1. HfTiCoIn [P4mm], +2% uniaxial strain along [110], other dimensions held: SOGGA theoretical band gap 0.00 eV
2. GaAl₃Ag₄Te₈ [Cm], under uniaxial strain of -4.5% in the [001] direction, other dimensions fixed: HSE06 (remark: doubtful) theoretical band gap 0.40 eV